With SevenNet-0 (machine-learned potential), we obtain for ordered Hf0.5Zr0.5C [P4/mmm, tetragonal] (ε_[001] = +0.5%, uniaxial) a strain energy of 0.483 meV atom⁻¹ and an axial stress under uniaxial loading (tensile positive) of 2.380 GPa.
Calculations on ordered WS0.5Se1.5 [P3m1, trigonal] (-0.75% isotropic strain within the (0001) plane) with PBE+D3(BJ) yield a strain energy of 1.788 meV atom⁻¹ and an average in-plane stress (tensile positive) of -1.930 GPa.
Calculations on ordered In0.5Ga0.5N [P3m1, trigonal] (ε = +3% along [11-20], all other strain components zero) with GFN1-xTB (tight binding) yield a strain energy of 5.335 meV atom⁻¹ and an axial stress under uniaxial loading (tensile positive) of 3.841 GPa.
Calculations on Mo2TaNbO8 [Cmm2, orthorhombic] (-3% isotropic strain within the (001) plane) with DFT (LDA) (remark: doubtful) yield a strain energy of 23.50 meV atom⁻¹.
With optB88-vdW, we obtain for InTaAs2Cl2 [Pm] (+1.6% biaxial strain in the (001) plane) a strain energy of 1.519 meV atom⁻¹ and an average in-plane stress (tensile positive) of 0.409 GPa.
Calculations on KRbAl2Ge2O8 [P3] (+1% biaxial strain in the (0001) plane) with DFT-PBEsol yield a strain energy of 0.797 meV atom⁻¹ and an average in-plane stress (tensile positive) of 1.027 GPa.
With PET-MAD-S 1.6 (machine-learned potential), we obtain for In3Ga3Al2N8 [Cm, monoclinic] (+3% (100) biaxial strain, out-of-plane dimension fixed) a strain energy of 27.60 meV atom⁻¹ and an average in-plane stress (tensile positive) of 10.85 GPa.
Calculations on Cd5S2SeTe2 [I-4m2, tetragonal] (ε_[001] = -1.2%, uniaxial) with SevenNet-l3i5 (machine-learned potential) yield a strain energy of 0.295 meV atom⁻¹ and an axial stress under uniaxial loading (tensile positive) of -0.252 GPa.
Calculations on beryllium [P63/mmc, hexagonal] (+0.8% isotropic strain within the (0001) plane) with PET-MAD-S 1.6 (machine-learned potential) yield a strain energy of 1.015 meV atom⁻¹ and an average in-plane stress (tensile positive) of 2.535 GPa.
With DFT-PBEsol, we obtain for ordered Ga0.8In0.2N [R-3m, rhombohedral] (-1% isotropic strain within the (0001) plane) a strain energy of 3.336 meV atom⁻¹ and an average in-plane stress (tensile positive) of -5.441 GPa.
With MACE-MPA-0 (machine-learned potential), we obtain for ordered Mg0.5Zn0.5O [P3m1, trigonal] (+1.5% (0001) biaxial strain, out-of-plane dimension fixed) a strain energy of 4.907 meV atom⁻¹ and an average in-plane stress (tensile positive) of 4.096 GPa.
With SevenNet-l3i5 (machine-learned potential), we obtain for epsilon-Cu3Sn [Pmmn, orthorhombic] (+2.4% isotropic strain within the (001) plane) a strain energy of 4.458 meV atom⁻¹ and an average in-plane stress (tensile positive) of 2.002 GPa.
With PET-MAD-S 1.6+D3(BJ) (machine-learned potential), we obtain for cubic sodium thiophosphate (ε_[111] = +3%, uniaxial) a strain energy of 0.420 meV atom⁻¹ and an axial stress under uniaxial loading (tensile positive) of 0.191 GPa.
With MACE-MPA-0 (machine-learned potential), we obtain for TiGeSi [Fdd2, orthorhombic] (ε_[010] = +1%, uniaxial) a strain energy of 1.336 meV atom⁻¹ and an axial stress under uniaxial loading (tensile positive) of 2.829 GPa.
With DFT-PBEsol, we obtain for Hg5Se2Te3 [R3m] (+1% biaxial strain in the (001) plane) a strain energy of 1.515 meV atom⁻¹ and an average in-plane stress (tensile positive) of 0.730 GPa.
With DFT-PBEsol, we obtain for La2Pt3Pd3 [P-4m2] (-2% biaxial strain in the (100) plane) a strain energy of 8.442 meV atom⁻¹ and an average in-plane stress (tensile positive) of -4.050 GPa.
Calculations on W6RhPt [P4/mmm] (-2% biaxial strain in the (001) plane) with MACE-MPA-0 (machine-learned potential) yield a strain energy of 11.43 meV atom⁻¹ and an average in-plane stress (tensile positive) of -6.295 GPa.
With PET-OMAD-S (machine-learned potential), we obtain for BeLa3PS4 [P-43m, cubic] (+1% isotropic strain within the (001) plane) a strain energy of 1.441 meV atom⁻¹ and an average in-plane stress (tensile positive) of 0.934 GPa.
With MACE-MPA-0 (machine-learned potential), we obtain for Hf2ZrTiO8 [P-42m, tetragonal] (-2.4% isotropic strain within the (001) plane) a strain energy of 17.81 meV atom⁻¹ and an average in-plane stress (tensile positive) of -11.12 GPa.
With MACE-MPA-0 (machine-learned potential), we obtain for AgGaSn [I4mm] (+2% biaxial strain in the (001) plane) a strain energy of 2.030 meV atom⁻¹ and an average in-plane stress (tensile positive) of 0.700 GPa.
Calculations on ordered GaTe0.25Se0.75 [P3m1, trigonal] (ε_[11-20] = +1.5%, uniaxial) with rVV10 yield a strain energy of 1.288 meV atom⁻¹ and an axial stress under uniaxial loading (tensile positive) of 0.935 GPa.
Calculations on ilmenite-type manganese metagermanate [R-3, rhombohedral] (ε_[0001] = -3.6%, uniaxial) with SevenNet-l3i5 (machine-learned potential) yield a strain energy of 8.910 meV atom⁻¹ and an axial stress under uniaxial loading (tensile positive) of -7.139 GPa.
With PET-OMAD-S+D3(BJ) (machine-learned potential), we obtain for HfTiI8 [P2] (+1% uniaxial strain along [100]) a strain energy of 0.437 meV atom⁻¹ and an axial stress under uniaxial loading (tensile positive) of 0.417 GPa.
Calculations on Hf2ZrTiN4 [Cmmm, orthorhombic] ([001], [010] shear strain component = +5.4%) with PET-OMAD-S (machine-learned potential) yield a strain energy of 10.64 meV atom⁻¹ and a shear stress component of 5.675 GPa.
With MACE-MPA-0 (machine-learned potential), we obtain for cadmium metastannate [C2/m, monoclinic] (-3% isotropic strain within the (010) plane) a strain energy of 15.92 meV atom⁻¹ and an average in-plane stress (tensile positive) of -5.883 GPa.
Calculations on YScN2 [P4/mmm] (+5.4% shear strain between [001] and [110]) with DFT-PBE yield a strain energy of 16.69 meV atom⁻¹ and a shear stress component of 7.473 GPa.
With PET-OMAD-S (machine-learned potential), we obtain for AlBN2 [P3m1, trigonal] (-1.5% isotropic strain within the (0001) plane) a strain energy of 6.492 meV atom⁻¹ and an average in-plane stress (tensile positive) of -8.691 GPa.
With GFN1-xTB (tight binding), we obtain for HfTi3N4 [P4/mmm] (-1.5% biaxial strain in the (100) plane) a strain energy of 4.976 meV atom⁻¹ and an average in-plane stress (tensile positive) of -6.396 GPa.
With PET-OMAD-S (machine-learned potential), we obtain for MgCdZn2O4 [P3m1, trigonal] (ε = +2% along [11-20], all other strain components zero) a strain energy of 2.572 meV atom⁻¹ and an axial stress under uniaxial loading (tensile positive) of 3.165 GPa.
With EAM (force field), we obtain for D023 ZrAl3 [I4/mmm] (+1.5% biaxial strain in the (001) plane) a strain energy of 0.381 meV atom⁻¹ and an average in-plane stress (tensile positive) of 0.153 GPa.
Calculations on sinoite (disilicon dinitride oxide) (ε_[010] = -1.2%, uniaxial) with PET-OMat-S (machine-learned potential) yield a strain energy of 1.105 meV atom⁻¹ and an axial stress under uniaxial loading (tensile positive) of -2.524 GPa.
With DFT-PBEsol, we obtain for Zr4O7Te [Pmm2] (-2.4% uniaxial strain along [010]) a strain energy of 4.664 meV atom⁻¹ and an axial stress under uniaxial loading (tensile positive) of -4.340 GPa.